Simulation summary

1. Nb2TiN3 (P2/m): PW91 average volume per atom 10.5 Å3/atom
2. Li4Fe4As3Bi (P4mm), without spin polarization: DFT (PBEsol) a 5.409 Å, c 6.204 Å, density 6.265 g cm⁻³, mean NN distance 2.477 Å
3. wurtzite AlN (P63mc), -0.5% biaxial strain in the (10-10) plane: revPBE+D3(BJ) reciprocal of the direction-averaged inverse hole effective mass 0.684 m0, strain energy 0.646 meV per atom, average in-plane stress (tensile positive) -2.047 GPa
4. PbSrZr2O6 (Fm-3m): DFT-LDA ΔE_f -3.22 eV per atom